DFT results

Calculations on an O atom (bonded to 4 Zn at 1.91 to 2.07 Å) in a-InGaZnO4 (no defects, quench #6) with HSE06 on r²SCAN geometries (remark: such values missed their lab check; a learned potential made the glass) yield an oxygen-17 quadrupolar coupling C_Q of 2.83 MHz.
With r²SCAN+rVV10, we obtain for a free-standing (001) film of 8 cation layers cut from polar orthorhombic (Pca21) ZrO2 (polar axis c, with 2 × (O replaced by 2 F) on each face per 27 Å² cell, faces named by its polarization as cut) (remark: not checked against measurements; the film left that phase as it relaxed, and what it became depends on the search) an average bond length in cation layer 7 from the positive polar surface of 2.130 Å and an average bond length in cation layer 8 from the positive polar surface of 2.095 Å.
With HSE06 ΔSCF on r²SCAN geometries, we obtain for a complex of substitutional selenium and substitutional boron in elemental silicon (charge +1, atom: Si with 3 Si at 2.35 to 2.36 Å and 1 Se at 2.50 Å, 2.5 Å from the defect) (remark: such values missed their lab check; one k-point can split like atoms by about 0.3 eV; the frozen core may make Si's shifts 10 to 20% too large) a Si 2p core-level shift relative to the perfect crystal of 1.23 eV.
Calculations on the reaction BHCl2* → BHCl* + Cl* on Mo(321) with harmonic transition-state theory on rev-vdW-DF2 (remark: this method missed its lab check on barriers) yield a log10 of the forward rate constant in s⁻¹ at 200 °C of 12.3, a log10 of the forward rate constant in s⁻¹ at 300 °C of 12.4, a log10 of the forward rate constant in s⁻¹ at 400 °C of 12.5, a log10 kb (s⁻¹ per site, unit coverages) at 300 °C of 0.1 and a common logarithm of the reaction probability per molecule striking the surface from the gas at 300 °C of 0.0.
With scalar-relativistic ωB97M-V, we obtain for the lithium–nitrogen neutral-atom pair in isolation (vs. Ecm, classical scattering on the repulsive part of V(r), lowest state found) (remark: not checked against measurements) a momentum-transfer cross section at 100 eV of 0.740 Å², a momentum-transfer cross section at 300 eV of 0.332 Å², a momentum-transfer cross section at 1000 eV of 0.112 Å² and a momentum-transfer cross section at 3000 eV of 0.0307 Å².
Calculations on gas-phase fragmentation of the ZnI2⁻ anion to I⁻ and neutral ZnI with ωB97M-V//ωB97X-D3(BJ) (remark: not checked against measurements) yield an energy change on dissociation at 0 K of 1.54 eV.
With PBEsol ΔSCF on r²SCAN+rVV10 geometries, we obtain for a C atom (in C9H17HfN2O3; bonded to H, 2 C and Hf; C-C 1.42 to 1.52 Å, C-Hf 2.43 Å; one of 2 alike) of the adsorbed product of the step O-Hf(C5H5)(NMe2)2* + O3 → O-Hf(NMe2)2(C5H5O3)* (earlier: HfCp(NMe2)3 binds at O-H and loses NMe2 as HNMe2) on hydroxylated (-111) surface of monoclinic HfO2 with 2.3 terminal and 2.3 bridging OH groups per nm² (surface coverage 0.76 nm⁻²) (remark: not checked against measurements; the product may have lower forms) a C 1s core-level shift (CLS) referenced to the C atom with H, 2 C and Hf neighbors in an isolated HfCp(NMe2)3 molecule of -1.09 eV.
Calculations on carbon at an interstitial site in aluminium nitride (total magnetic moment 1 μB for q = -1 and 0 μB for q = -2, metastable configuration at q = -1) with DFT-HSE06 yield a transition level ε(1−/2−) measured from the VBM of 4.29 eV and a transition level ε(1−/2−) measured down from the CBM of 1.30 eV.
With PBEsol at r²SCAN's lattice, we obtain for a native oxygen interstitial in alpha-aluminum(III) oxide (charge +1, C1 symmetry, local vibrational mode: the only one, mainly a stretch of O-O) (remark: its lab check passed, but had no case like this) an ω_harm of 1081 cm^-1.
With r²SCAN+rVV10, we obtain for the band of the N-H stretch of weakly hydrogen-bonded NH bonded to Hf and Si (one mode per cell) at the reacting site after the step N-H* + Hf(NEtMe)4 → N-Hf(NEtMe)3* + HNEtMe on β-phase Si3N4 (0001) surface with areal densities of 6.0 NH2/nm² and 6.0 NH/nm² (1.5 nm² surface cell) (remark: not checked against measurements; the product may have lower forms) a per-cell infrared absorption intensity for light polarized normal to the surface of 4.0 km/mol.
Calculations on CH2NH(ads) → CH2N(ads) + H(ads) on Al-terminated RuAl(100) with optB88-vdW//rev-vdW-DF2 (remark: not checked against measurements) yield a reaction energy with each species adsorbed separately of 0.21 eV.
Calculations on O bound to the Al vacancy in scandium trialuminide (Pm-3m, #221) (O coordinated by 3 Al and 2 Sc, vacancy formation energy included, O from H2O releasing H2, removed Al referenced to elemental Al) with DFT-r2SCAN (remark: not checked against measurements) yield an energy of solution ΔE_sol (ZPE not included) of 0.60 eV and a ZPE-corrected solution energy of 0.36 eV.
Calculations on a complex of a vacant carbon site and a phosphorus substitutional on carbon in 4H-carborundum (4H polytype, charge 0, spin 1/2, on the hexagonal site of C and the quasi-cubic site of C, about Cs symmetry, nucleus: Si with 4 C at 1.88 to 1.90 Å, 3.11 Å from the atom with the most spin, mean of 2 alike) with DFT-HSE06 (remark: this charge is never the stable one; rough, as it's sensitive to the k-mesh; the isotropic part lacks core polarization) yield an isotropic HFCC of ²⁹Si of -8.05 MHz and a ²⁹Si anisotropic HFCC A_aniso (A∥ = A_iso + 2A_aniso) of -2.38 MHz.
Calculations on polar orthorhombic (Pca21) HfO2 with Sr on 6.25% of the cation sites and compensating vacancies on 3.12% of the O sites ((001) film at 0% biaxial strain, one quasi-random Hf30Sr2O62 cell) with DFT (LDA) (remark: not checked against measurements) yield a calculated band gap (counting any defect levels) of 3.55 eV.
With ωB97X-D3(BJ), we obtain for gaseous Sn(HCOO)Cl an electric dipole moment of 2.72 D.
With HSE06+D3(BJ), we obtain for a regular Sn-Al bond with added H near the interface of amorphous Al2O3 on SnO(001) (0.7 Å from interface 1 on the SnO side) (remark: one site in one model; the passivant doesn't stay bonded at the defect; the defect moves or rebonds away from this site; not checked against measurements) a binding energy (positive if bound) relative to interstitial H 5.3 Å into the SnO (Fermi level at the VBM of SnO) of 0.74 eV, a binding energy (positive if bound) relative to interstitial H 5.3 Å into the SnO (Fermi level at mid-gap of SnO) of 0.74 eV and a binding energy (positive if bound) relative to interstitial H 5.3 Å into the SnO (Fermi level at the CBM of SnO) of 0.74 eV.
With r²SCAN+rVV10, we obtain for a 4-atom aluminum nucleus on the clean NiAl(110) surface (putative global minimum, unreacted with the surface) (remark: this method missed its lab check; a larger cell may hold a lower, longer shape) an island binding energy per atom with respect to well-separated adatoms (> 0 if bound) of 0.30 eV, an E_(N−1) + E1 − EN (adsorbed clusters and isolated adatom) of 0.47 eV, an E/atom above the bulk metal of -0.03 eV, a per-atom atomisation energy of the adsorbed cluster into gas-phase atoms, leaving the clean slab of 3.76 eV and an energy required to break up into separate 2- and 2-atom clusters on the surface of 0.46 eV.
Calculations on HF on Pt(111) with r²SCAN+rVV10//rev-vdW-DF2 (remark: the same calculation in rev-vdW-DF2 missed its lab check on binding energies) yield a harmonic free energy of adsorption at 10 Pa and 200 °C of 0.60 eV, a harmonic free energy of adsorption at 10 Pa and 300 °C of 0.77 eV and a harmonic free energy of adsorption at 10 Pa and 400 °C of 0.93 eV.
With binary-encounter-Bethe (BEB) theory on Hartree-Fock orbitals with an ωB97M-V threshold, we obtain for gaseous BCl3 (name: boron trichloride) (remark: not checked against measurements) an electron-impact total ionization cross section (TICS) at 100 eV of 10.0 Å², an electron-impact total ionization cross section (TICS) at 200 eV of 7.82 Å², an electron-impact total ionization cross section (TICS) at 500 eV of 4.51 Å² and an electron-impact total ionization cross section (TICS) at 1000 eV of 2.71 Å².
Calculations on V_HfV_Si in hafnium disilicide (Cmcm, #63) with RPBE + transition-state theory with r²SCAN vibrations (remark: the same calculation in r2SCAN missed its lab check on diffusion in compounds; a lower path may exist) yield a log10 of the defect diffusion coefficient along the c axis in cm²/s at 300 °C of -19.5.
With harmonic transition-state theory on optB88-vdW//rev-vdW-DF2, we obtain for Ta(NH3)Br* → Ta(NH3)* + Br* on the N-terminated ε-TaN(10-11) surface (remark: the same calculation in rev-vdW-DF2 missed its lab check on barriers) a log10 of the forward rate constant in s⁻¹ at 200 °C of 10.1, a log10 of the forward rate constant in s⁻¹ at 300 °C of 10.6, a log10 of the forward rate constant in s⁻¹ at 400 °C of 11.0 and a log10 kb (s⁻¹ per site, unit coverages) at 300 °C of 10.6.
With scalar-relativistic Hartree-Fock, we obtain for the potassium–titanium neutral-atom pair in isolation (lowest state identified, atoms colliding head-on, vs. initial relative kinetic energy) (remark: not checked against measurements) a closest-approach distance at 3 eV of 2.161 Å, a closest-approach distance at 10 eV of 1.669 Å, a closest-approach distance at 30 eV of 1.326 Å, a closest-approach distance at 100 eV of 0.971 Å, a closest-approach distance at 300 eV of 0.720 Å and a closest-approach distance at 1000 eV of 0.4805 Å.
Calculations on V_O near the interface of amorphous HfO2 deposited on monolayer WS2 (at a depth of 3.2 Å in amorphous HfO2 from interface 1, 3-fold coordinated by Hf) with HISS (remark: one site in one model; a lower structure may be missing; the same calculation in HSE06 missed its lab check) yield an effective electron correlation energy, U_eff, of the defect in charge state +1 of 1.08 eV.
With RPBE on rescaled rev-vdW-DF2 geometries, we obtain for W in place of one Si atom in the top plane of the Mo/Si-terminated tetragonal MoSi2(110) surface (remark: the same calculation in rev-vdW-DF2 missed its lab check on pure metals) an energy to replace one silicon atom with tungsten using the elemental solids as reservoirs of 1.03 eV and an E_seg (vs. equivalent site 4.5 Å deep, negative when this site is preferred) of -2.15 eV.